Simulation summary

Formula; Case; Method; Remark; Result
a-InGaZnO4 (low density, 4.75 g/cc); hydroxyl's O at interstitial H (charge +1); r²SCAN with a full core hole; "such values missed their lab check; a learned potential made the glass; some sites include a lasting rearrangement of the glass"; "onset energy E_onset of the O K absorption edge at 0.25 Mb (average of 16 site values, 1 eV broadening, calibrated against the measured ZnO peak) 533.21 eV; O K-edge onset (σ = 0.25 Mb, 1 eV broadening, calibrated to expt. ZnO peak, min. of 16 sites) 532.27 eV; photon energy at which the O K-edge absorption cross-section rises to 0.25 Mb (highest of 16 sites, 1 eV broadening, calibrated on the experimental ZnO peak) 534.02 eV; 1σ scatter of the O K-edge XAS onset over 16 sites 0.43 eV; mean O K-edge absorption onset over the 3 sites bonded to 2 In (cross-section threshold 0.25 Mb, 1 eV broadening, calibrated to the measured ZnO peak) 532.72 eV; mean O K-edge absorption threshold energy over the 3 sites coordinated to 2 In and 1 Zn (defined at 0.25 Mb, 1 eV broadening, energy axis calibrated on the measured ZnO peak) 533.14 eV"
amorphous In-Ga-Zn oxide (In:Ga:Zn = 1:2:1); O atom (neighbours Ga at 2.00 Å (which has 5 O), Zn at 2.09 Å (4 O), Ga at 2.10 Å (5 O), In at 2.10 Å (5 O)), defect-free, quenched sample 1, 1 eV broadening, energy scale calibrated to ZnO's measured peak; LAK with a full core hole on r²SCAN geometries; "such values missed their lab check; a learned potential made the glass"; "O K-edge absorption threshold (taken at a cross-section of 0.25 Mb) 531.67 eV; O K-edge XAS centroid (528–548 eV) 538.62 eV; energy position of peak 1 of 3 in the O K-edge X-ray absorption near-edge structure 534.0 eV; energy of the 2nd of 3 maxima in the oxygen K-edge X-ray absorption spectrum 536.1 eV; position of the 3rd of 3 oxygen K-edge X-ray absorption peaks 540.8 eV"
In-Ga-Zn oxide (amorphous, 5:1:6 metal atomic ratio); O atom (neighbours Ga at 1.89 Å (which has 4 O), Zn at 2.04 Å (4 O), In at 2.13 Å (6 O), In at 2.44 Å (6 O)), pristine, quenched model 1, 1 eV broadening, energies calibrated against the measured ZnO peak; r²SCAN with half a core hole; "such values missed their lab check; a learned potential made the glass"; "O K-edge absorption threshold (taken at a cross-section of 0.25 Mb) 532.01 eV; O K-edge XAS centroid (528–548 eV) 538.67 eV; energy position of peak 1 of 2 in the O K-edge X-ray absorption near-edge structure 534.3 eV; energy of the 2nd of 2 maxima in the oxygen K-edge X-ray absorption spectrum 537.2 eV"
amorphous indium-gallium oxide (1:1 In:Ga); "O atom (of a hydroxyl; neighbours Ga at 1.93 Å (which has 5 O), In at 2.12 Å (5 O); H at 0.993 Å; 0.99 Å from the defect) at interstitial H (charge +1; as a hydroxyl; nearest metals Ga at 2.4 Å, In at 2.6 Å, In at 2.6 Å, In at 2.9 Å and In at 3.2 Å), broadening of 1 eV, energy axis shifted so the ZnO peak matches experiment"; r²SCAN with half a core hole; "such values missed their lab check; a learned potential made the glass"; "O K-edge absorption threshold (taken at a cross-section of 0.25 Mb) 533.07 eV; O K-edge XAS centroid (528–548 eV) 540.27 eV; energy position of peak 1 of 2 in the O K-edge X-ray absorption near-edge structure 539.6 eV; energy of the 2nd of 2 maxima in the oxygen K-edge X-ray absorption spectrum 546.2 eV"